## Co3NiFe4 (Im-3m)
HSEsol results
lowest Γ-point phonon frequency excluding acoustic modes (imaginary reported as negative): 175.5 1/cm